## amorphous phase of In-Ga-Zn-O with 3:1:1 cation stoichiometry, O atom (bonded to 1 In, 1 Ga and 1 Zn; 3.85 Å from the defect) at an O vacancy (charge 0; the missing O was bonded to 4 In; nearest metals In at 1.8 Å, In at 1.9 Å, In at 2.3 Å, In at 2.8 Å and Zn at 3.8 Å)
r2SCAN meta-GGA results
remark: not checked against measurements; a learned potential made the glass; the structure isn't a minimum in HSE06; includes a lasting rearrangement of the glass; with the core hole its sign may differ
O 1s binding energy shift in the initial-state approximation, relative to the O mean in the pristine film: -0.56 eV
change in the atom's initial-state O 1s binding energy on introducing the defect: -0.36 eV

## indium gallium oxide (amorphous, 2 In per 1 Ga), O atom (bonded to 2 In and 2 Ga; 2.17 Å from the defect) at an O vacancy (charge +2; the missing O was bonded to 1 In and 2 Ga; nearest metals Ga at 2.1 Å, Ga at 2.2 Å, In at 2.3 Å, Ga at 3.2 Å and In at 3.5 Å)
r2SCAN meta-GGA results
remark: not checked against measurements; a learned potential made the glass; without the cell's charged background, about 0.2 eV higher per unit of positive charge; with the core hole its sign may differ
O 1s binding energy shift in the initial-state approximation, relative to the O mean in the pristine film: 1.00 eV
change in the atom's initial-state O 1s binding energy on introducing the defect: 0.92 eV